{"formula": "amorphous indium-zinc oxide (5:1 In:Zn)", "case": "O atom (bonded to 2 In and 1 Zn; 1.75 Å from the defect) at interstitial H (charge -1; as a hydroxyl; nearest metals In at 2.6 Å, In at 2.6 Å, In at 2.7 Å, Zn at 2.9 Å and In at 2.9 Å)", "xc": "HSE06 on r²SCAN geometries", "remark": "such values missed their lab check; a learned potential made the glass; it may ionize in a larger cell; metals trap two of the electrons, and in HSE06 such forms are almost never as stable as charge +1; includes a lasting rearrangement of the glass", "quadrupole coupling C_Q of ¹⁷O [MHz]": 3.37}
{"formula": "amorphous indium-zinc oxide (1:5 In:Zn)", "case": "O atom (bonded to 4 Zn; 2.86 Å from the defect) at an O vacancy holding one H (charge +1; as H on metal; the missing O was bonded to 2 In and 2 Zn; nearest metals Zn at 2.0 Å, In at 2.2 Å, Zn at 2.3 Å, In at 2.4 Å and In at 2.8 Å)", "xc": "DFT (r2SCAN)", "remark": "such values missed their lab check; a learned potential made the glass; the sign means little, as η is near 1", "quadrupole coupling C_Q of ¹⁷O [MHz]": -2.26, "field-gradient asymmetry η": 0.94}
{"formula": "amorphous indium-gallium oxide (1:2 In:Ga)", "case": "O atom (bonded to 1 In and 2 Ga; 3.24 Å from the defect) at interstitial H (charge -1; as H on metal; nearest metals Ga at 1.8 Å, In at 2.0 Å, In at 2.7 Å, Ga at 3.2 Å and In at 3.4 Å)", "xc": "HSE06 on r²SCAN geometries", "remark": "such values missed their lab check; a learned potential made the glass; usually not the lowest form at this charge", "quadrupole coupling C_Q of ¹⁷O [MHz]": -5.38}
{"formula": "amorphous In-Ga-Zn oxide (In:Ga:Zn = 2:1:3)", "case": "O atom (bonded to 2 In, 1 Ga and 1 Zn; 2.82 Å from the defect) at an O vacancy (charge 0; the missing O was bonded to 2 In and 1 Zn; nearest metals In at 1.7 Å, In at 2.2 Å, Zn at 2.4 Å, In at 3.0 Å and In at 3.1 Å)", "xc": "HSE06 on r²SCAN geometries", "remark": "such values missed their lab check; a learned potential made the glass; the sign means little, as η is near 1", "quadrupole coupling C_Q of ¹⁷O [MHz]": 3.00}
{"formula": "amorphous indium gallium zinc oxide with an atomic ratio of In:Ga:Zn = 10:1:1", "case": "O atom (bonded to 4 In at 2.11 to 2.27 Å) (the lower in coupling of 2 such), defect-free, quenched sample 5", "xc": "r²SCAN with semicore states", "remark": "such values missed their lab check; a learned potential made the glass", "quadrupole coupling C_Q of ¹⁷O [MHz]": 1.53}
{"formula": "amorphous In-Ga oxide (In:Ga = 1:1)", "case": "O atom (bonded to 2 In and 1 Ga; 3.20 Å from the defect) at an O vacancy (charge 0; the missing O was bonded to 3 In and 1 Ga; nearest metals In at 1.6 Å, In at 2.0 Å, Ga at 2.4 Å, In at 2.4 Å and In at 3.7 Å)", "xc": "LAK on r²SCAN geometries", "remark": "such values missed their lab check; a learned potential made the glass", "quadrupole coupling C_Q of ¹⁷O [MHz]": 4.09}
{"formula": "amorphous indium-zinc oxide (2:1 In:Zn)", "case": "O atom (bonded to 4 In; to 3 In without the defect; 3.73 Å from the defect) at interstitial H (charge -1; as H on metal; nearest metals In at 1.8 Å, In at 1.9 Å, Zn at 2.6 Å, In at 3.2 Å and Zn at 3.5 Å)", "xc": "LAK on r²SCAN geometries", "remark": "such values missed their lab check; a learned potential made the glass; usually not the lowest form at this charge", "quadrupole coupling C_Q of ¹⁷O [MHz]": 2.67}
{"formula": "amorphous gallium-zinc oxide (1:2 Ga:Zn)", "case": "O atom (bonded to 2 Ga and 1 Zn; 2.75 Å from the defect) at an O vacancy holding one H (charge +1; as H on metal; the missing O was bonded to 2 Ga and 1 Zn; nearest metals Zn at 1.9 Å, Ga at 2.0 Å, Ga at 2.4 Å, Zn at 3.2 Å and Ga at 3.3 Å)", "xc": "LAK on r²SCAN geometries", "remark": "such values missed their lab check; a learned potential made the glass; the sign means little, as η is near 1", "quadrupole coupling C_Q of ¹⁷O [MHz]": -5.28}